Within PBEsol ΔSCF on HSE06 geometries, an O atom (bonded to 2 Si at 1.63 to 1.64 Å with an angle of 142°; 3.2 Å from the defect's centre; 1.7 Å into the amorphous SiO2 from the interface) at a Si dangling bond (backed by three Si, a model of the Pb1 centre) (charge 0; spin moment 1 μB; 0.6 Å into the Si from the interface) in a stack of crystalline Si(001) with a nitrided SiO<sub>2</sub> overlayer (remark: atoms' shifts narrowly missed their lab check; one small model of the interface; the mean of any spin-split line) is found to have an O 1s chemical shift from the average binding energy in the bulk-like region of the amorphous SiO<sub>2</sub> in the absence of the defect of -0.55 eV.
Substitutional Rh on the Zr site (RhZr) in monoclinic ZrO<sub>2</sub> in P2<sub>1</sub>/c (charge -1, atom: O with 1 Rh at 1.99 Å and 2 Zr at 2.05 to 2.09 Å, 2.0 Å from the defect) was studied in HSE06 ΔSCF on r2SCAN geometries (remark: such values missed their lab check), where its O 1s binding energy shift with respect to the corresponding site in the pristine bulk equals 0.09 eV and its O 1s core-level binding energy shift relative to the average over O sites in the perfect crystal equals -0.16 eV.
Within r2SCAN ΔSCF, an O atom (of a hydroxyl; neighbours In at 2.22 Å (which has 5 O), In at 2.30 Å (6 O), In at 2.45 Å (6 O); H at 0.986 Å; 0.99 Å from the defect) at interstitial H (charge +1; as a hydroxyl; nearest metals In at 2.6 Å, Ga at 2.6 Å, In at 2.6 Å, Ga at 2.6 Å and In at 2.9 Å) in amorphous In-Ga-Zn oxide (In:Ga:Zn = 2:1:1) (remark: a learned potential made the glass; includes a lasting rearrangement of the glass; without the cell's charged background, about 0.2 eV higher per unit of positive charge) is found to have an O 1s BE shift vs. mean O BE of the defect-free film of 1.24 eV.
An O atom (bonded to 1 Ga at 1.85 Å and 2 Al at 1.88 to 1.92 Å; 1.1 Å into the amorphous Al2O3 from the interface) in a stack of overlayer of Al<sub>2</sub>O<sub>3</sub> on (001)-oriented GaAs terminated by gallium atoms was studied in PBEsol ΔSCF on HSE06 geometries (remark: atoms' shifts narrowly missed their lab check; one small model of the interface), where its O 1s core-level shift with respect to the mean binding energy in the a-Al<sub>2</sub>O<sub>3</sub> interior equals -1.05 eV, its O 1s BE shift due to initial-state effects, relative to the average BE inside the a-Al<sub>2</sub>O<sub>3</sub> layer equals -0.16 eV and its electronic relaxation contribution to the O 1s BE shift from the average over interior oxygen atoms of the amorphous Al<sub>2</sub>O<sub>3</sub> equals -0.89 eV.
Within LAK ΔSCF on r2SCAN geometries, an O atom (bonded to 3 Hf at 2.08 to 2.23 Å; 2.3 Å from the defect's centre; 3.6 Å into the monoclinic HfO2(010) from the electrode's outer plane) at H on O's site (1.8 Å into the monoclinic HfO2(010) from the electrode's outer plane) in a stack of monoclinic HfO<sub>2</sub>(010) slab contacted on both sides by TiN(001) (remark: atoms' shifts narrowly missed their lab check; one small model of the interface; the stack has a lower, rebuilt form; the shift's zero is unsure by a few tenths of an eV) is found to have an O 1s binding energy shift referenced to the average in defect-free monoclinic HfO<sub>2</sub>(010) at 3–5.5 Å from the metal of -0.21 eV.
Within r2SCAN ΔSCF, Al on Hf's site in monoclinic HfO2 in P21/c (charge -1, atom: O with 1 Al at 2.07 Å and 3 Hf at 2.13 to 2.27 Å, 2.1 Å from the defect) (remark: such values missed their lab check) is found to have an O 1s binding energy shift with respect to the corresponding site in the pristine bulk of -0.49 eV, an O 1s core-level binding energy shift relative to the average over O sites in the perfect crystal of -0.25 eV, an initial-state component of the oxygen 1s XPS chemical shift, referenced to the same crystallographic site in the defect-free host of -0.52 eV and a core-hole screening component of the oxygen 1s XPS chemical shift vs. the same crystallographic site in the defect-free crystal of 0.03 eV.
An O atom (bonded to 2 Si at 1.62 to 1.63 Å with an angle of 122°; 5.5 Å into the amorphous SiO2 from the interface) in a stack of a-HfO<sub>2</sub> on a-SiO<sub>2</sub> (model 2) was studied in r2SCAN ΔSCF on HSE06 geometries (remark: atoms' shifts narrowly missed their lab check; one small model of the interface; includes this model's interface dipole), where its O 1s core-level shift with respect to the mean binding energy in the a-HfO<sub>2</sub> interior equals 1.80 eV.
Within r2SCAN ΔSCF, an O atom (of a hydroxyl; neighbours Zn at 2.01 Å (which has 4 O), Zn at 2.03 Å (4 O), Zn at 2.10 Å (4 O); H at 0.977 Å; 0.98 Å from the defect) at interstitial H (charge -1; as a hydroxyl; nearest metals In at 2.3 Å, Zn at 2.4 Å, Zn at 2.5 Å, Zn at 2.5 Å and Zn at 2.6 Å) in indium zinc oxide (amorphous, 1 In per 5 Zn) (remark: a learned potential made the glass; metals trap two of the electrons, and in HSE06 such forms are almost never as stable as charge +1; without the cell's charged background, about 0.2 eV higher per unit of positive charge) is found to have an O 1s BE shift vs. mean O BE of the defect-free film of 1.47 eV.